First-principles data

| compound | symmetry | case | theory | electronic DOS in a window of about ±0.2 eV centered on the Fermi energy [states/eV per atom] |
|---|---|---|---|---|
| Ni-In compound NiIn$_{3}$ | P4$_{2}$/mnm | (100) slab, thickness t = 6.8 Å | GAM | 0.681 |